First-principles data

With DFT (LDA), we obtain for NO2 (nitrogen dioxide) in P-1 (at a pressure of 4.5 GPa) an average electron effective mass of 1.94 m₀.
With TASK, we obtain for LuClAt2 in R3m an average electron effective mass of 0.68 m₀.
With r²SCAN+rVV10, we obtain for C10H22Cl4Se2Sn in C2/c (at a pressure of 0.5 GPa) (remark: doubtful) an average electron effective mass of 5.55 m₀.
Calculations on BaSr2Mg3O6 in C2 (+3% shear strain between [100] and [010]) with DFT (r2SCAN) yield an average electron effective mass of 0.42 m₀.
Calculations on Cd2Pb3Se5 in R-3m with DFT-PBEsol (remark: doubtful: the gap is so narrow that the bands may be inverted) yield an average electron effective mass of 0.16 m₀.
Calculations on C12H16NiO2Se8 in P-1 with HISS yield an average electron effective mass of 1.86 m₀.
Calculations on InPO in C2/m with DFT (r2SCAN) yield an average electron effective mass of 0.25 m₀.
Calculations on MgAl2ZrO6 in P-3m1 with DFT (r2SCAN) (remark: doubtful) yield an average electron effective mass of 5.06 m₀.
With MS2, we obtain for AlGaPAs in P3m1 (ε_biax = +3% in the (0001) plane, all other strains zero) an average electron effective mass of 0.10 m₀.
With DFT-PBEsol, we obtain for TlMgSbBr6 in P-31m (remark: doubtful: it relaxed to a cell whose proportions differ from the given one's by over 8%) an average electron effective mass of 0.72 m₀.
With r²SCAN+rVV10, we obtain for C26H10N4O4 in P-1 (remark: doubtful) an average electron effective mass of 1.04 m₀.
Calculations on As2S3 (diarsenic trisulfide) in P-1 (+0.5% [010] uniaxial strain) with rev-vdW-DF2 yield an average electron effective mass of 0.62 m₀.